La3Rh7P2 (Cmmm) by r²SCAN → imaginary dielectric function ε2 (interband only) at 3 eV 13, imaginary dielectric function ε2 (interband only) at 5 eV 8.4
TaMnCoIr (Pmmm) by r²SCAN → imaginary dielectric function ε2 (interband only) at 0.5 eV 18, imaginary dielectric function ε2 (interband only) at 0.75 eV 16, imaginary dielectric function ε2 (interband only) at 1 eV 20, imaginary dielectric function ε2 (interband only) at 1.25 eV 24, imaginary dielectric function ε2 (interband only) at 1.5 eV 21, imaginary dielectric function ε2 (interband only) at 2 eV 20
TiPdCuGa (F-43m) by r²SCAN → imaginary dielectric function ε2 (interband only) at 0.5 eV 3.5, imaginary dielectric function ε2 (interband only) at 0.75 eV 32, imaginary dielectric function ε2 (interband only) at 1 eV 39, imaginary dielectric function ε2 (interband only) at 1.25 eV 36, imaginary dielectric function ε2 (interband only) at 1.5 eV 24, imaginary dielectric function ε2 (interband only) at 2 eV 13
Ta2NbSi6 (C222) by r²SCAN → imaginary dielectric function ε2 (interband only) at 0.5 eV 40, imaginary dielectric function ε2 (interband only) at 0.75 eV 12, imaginary dielectric function ε2 (interband only) at 1 eV 9.5, imaginary dielectric function ε2 (interband only) at 1.25 eV 13, imaginary dielectric function ε2 (interband only) at 1.5 eV 18, imaginary dielectric function ε2 (interband only) at 2 eV 15
NbVCo2 (P4/mmm) by r²SCAN → imaginary dielectric function ε2 (interband only) at 0.5 eV 61, imaginary dielectric function ε2 (interband only) at 0.75 eV 35, imaginary dielectric function ε2 (interband only) at 1 eV 25, imaginary dielectric function ε2 (interband only) at 1.25 eV 21, imaginary dielectric function ε2 (interband only) at 1.5 eV 22, imaginary dielectric function ε2 (interband only) at 2 eV 24
La3Pd4P4 (Immm) by r²SCAN → imaginary dielectric function ε2 (interband only) at 3 eV 11, imaginary dielectric function ε2 (interband only) at 5 eV 8.0
Ni3Cu3Zn2 (Pmmm) by r²SCAN → imaginary dielectric function ε2 (interband only) at 3 eV 11, imaginary dielectric function ε2 (interband only) at 5 eV 6.6
TiCo4In (F-43m) by r²SCAN → imaginary dielectric function ε2 (interband only) at 3 eV 17, imaginary dielectric function ε2 (interband only) at 5 eV 7.2
Ag5Al3 (P-1) by r²SCAN → imaginary dielectric function ε2 (interband only) at 0.5 eV 62, imaginary dielectric function ε2 (interband only) at 0.75 eV 40, imaginary dielectric function ε2 (interband only) at 1 eV 34, imaginary dielectric function ε2 (interband only) at 1.25 eV 30, imaginary dielectric function ε2 (interband only) at 1.5 eV 28, imaginary dielectric function ε2 (interband only) at 2 eV 21
Y4AgInO (Cmcm) by r²SCAN → imaginary dielectric function ε2 (interband only) at 3 eV 6.9, imaginary dielectric function ε2 (interband only) at 5 eV 4.8
Ca3Ge3Si (C2/m) by r²SCAN → imaginary dielectric function ε2 (interband only) at 0.5 eV 29, imaginary dielectric function ε2 (interband only) at 0.75 eV 27, imaginary dielectric function ε2 (interband only) at 1 eV 23, imaginary dielectric function ε2 (interband only) at 1.25 eV 21, imaginary dielectric function ε2 (interband only) at 1.5 eV 16, imaginary dielectric function ε2 (interband only) at 2 eV 12
V2Ru3Ir (P2/m) by r²SCAN → imaginary dielectric function ε2 (interband only) at 3 eV 33, imaginary dielectric function ε2 (interband only) at 5 eV 9.7
La2PdAg (P2_1/m) by r²SCAN → imaginary dielectric function ε2 (interband only) at 3 eV 8.7, imaginary dielectric function ε2 (interband only) at 5 eV 5.6
Hf3Pd4In (P4/mmm) by r²SCAN → imaginary dielectric function ε2 (interband only) at 0.5 eV 67, imaginary dielectric function ε2 (interband only) at 0.75 eV 46, imaginary dielectric function ε2 (interband only) at 1 eV 26, imaginary dielectric function ε2 (interband only) at 1.25 eV 21, imaginary dielectric function ε2 (interband only) at 1.5 eV 15, imaginary dielectric function ε2 (interband only) at 2 eV 8.9
Ti3GaC (Cmcm) by r²SCAN → imaginary dielectric function ε2 (interband only) at 3 eV 14, imaginary dielectric function ε2 (interband only) at 5 eV 11
SrMg2InGa (I4mm) by r²SCAN → imaginary dielectric function ε2 (interband only) at 0.5 eV 26, imaginary dielectric function ε2 (interband only) at 0.75 eV 15, imaginary dielectric function ε2 (interband only) at 1 eV 13, imaginary dielectric function ε2 (interband only) at 1.25 eV 11, imaginary dielectric function ε2 (interband only) at 1.5 eV 21, imaginary dielectric function ε2 (interband only) at 2 eV 20
SrPt4Sn12 (Im-3) by r²SCAN → imaginary dielectric function ε2 (interband only) at 3 eV 15, imaginary dielectric function ε2 (interband only) at 5 eV 6.2
Sr2RhPd3Sn4 (P-4m2) by r²SCAN → imaginary dielectric function ε2 (interband only) at 3 eV 5.3, imaginary dielectric function ε2 (interband only) at 5 eV 6.6
ScCu4Sn (F-43m) by r²SCAN → imaginary dielectric function ε2 (interband only) at 0.5 eV 21, imaginary dielectric function ε2 (interband only) at 0.75 eV 20, imaginary dielectric function ε2 (interband only) at 1 eV 11, imaginary dielectric function ε2 (interband only) at 1.25 eV 19, imaginary dielectric function ε2 (interband only) at 1.5 eV 90, imaginary dielectric function ε2 (interband only) at 2 eV 28
ZnAl (P4/nmm) by r²SCAN → imaginary dielectric function ε2 (interband only) at 0.5 eV 93, imaginary dielectric function ε2 (interband only) at 0.75 eV 139, imaginary dielectric function ε2 (interband only) at 1 eV 71, imaginary dielectric function ε2 (interband only) at 1.25 eV 32, imaginary dielectric function ε2 (interband only) at 1.5 eV 17, imaginary dielectric function ε2 (interband only) at 2 eV 35
V6Mo5Si (Immm) by r²SCAN → imaginary dielectric function ε2 (interband only) at 3 eV 26, imaginary dielectric function ε2 (interband only) at 5 eV 15
La3Mg3Pt2In (P-62m) by r²SCAN → imaginary dielectric function ε2 (interband only) at 0.5 eV 81, imaginary dielectric function ε2 (interband only) at 0.75 eV 45, imaginary dielectric function ε2 (interband only) at 1 eV 40, imaginary dielectric function ε2 (interband only) at 1.25 eV 35, imaginary dielectric function ε2 (interband only) at 1.5 eV 30, imaginary dielectric function ε2 (interband only) at 2 eV 16
La5Ga5Al2 (C2/m) by r²SCAN → imaginary dielectric function ε2 (interband only) at 3 eV 11, imaginary dielectric function ε2 (interband only) at 5 eV 8.4
Sr2In3Sn2 (C2/m) by r²SCAN → imaginary dielectric function ε2 (interband only) at 0.5 eV 70, imaginary dielectric function ε2 (interband only) at 0.75 eV 49, imaginary dielectric function ε2 (interband only) at 1 eV 43, imaginary dielectric function ε2 (interband only) at 1.25 eV 34, imaginary dielectric function ε2 (interband only) at 1.5 eV 25, imaginary dielectric function ε2 (interband only) at 2 eV 22